RuCrB$_8$ (P2$_1$/c, monoclinic); DFT-r2SCAN; density 5.10 g/cm³; energy above competing phases 71 meV/atom; cohesive energy 6.09 eV/atom; states at Fermi level 0.12 per eV per atom
Al3O4 (P21/m); r2SCAN+rVV10 (remark: with most of the surface rearranged); share of the equilibrium shape on its main form of face 70 %; flatness of the equilibrium shape 3.8
Rh$_3$Ca$_2$Si (R$\bar{3}$m, rhombohedral), (0001)-oriented surface; DFT-r2SCAN; surface energy 1.36 J/m2
L11 CuPt (R$\bar{3}$m, rhombohedral); DFT-r2SCAN; formation energy -0.18 eV/atom
BiYO$_2$Cl$_2$ (Pmm2, orthorhombic), (100)-oriented surface; DFT-r2SCAN; surface energy 0.71 J/m2
Co$_2$NiS$_4$ (Fd$\bar{3}$m, cubic); DFT-r2SCAN; density 5.04 g/cm³; energy above competing phases -2 meV/atom; cohesive energy 4.24 eV/atom; states at Fermi level 0.42 per eV per atom
CsZr4N5 (R-3m); DFT-PBEsol; bulk modulus 167 GPa
Cd14AuScZr2Ti14O48 (R3); DFT-r2SCAN; bulk modulus 163 GPa
BiHf$_6$N$_2$ (C222$_1$, orthorhombic); DFT-r2SCAN; density 13.55 g/cm³; energy above competing phases 2 meV/atom; cohesive energy 6.54 eV/atom; states at Fermi level 0.29 per eV per atom
Tl4In3AlS8 (Cc); r2SCAN+rVV10; net magnetic moment 0.00 μB/atom
ZnZrSi (Pnma, orthorhombic), (112)-oriented surface; DFT-r2SCAN; work function 4.28 eV
OsCo$_{16}$Mn$_7$Si$_8$ (Fm$\bar{3}$m, cubic); DFT-r2SCAN; formation energy -0.43 eV/atom